Computed values

CO$_{2}$ on C-precovered Ir(111) (3.9 C/nm²) (in-plane cell area 1.03 nm²) was studied in rev-vdW-DF2 (remark: the search may have missed a lower arrangement of the layer), where its O-C bond length within the adsorbate equals 1.17 Å.
Within rev-vdW-DF2, CO$_{2}$_ads on cobalt (0001) is found to have a O-C bond length within the adsorbate of 1.17 Å.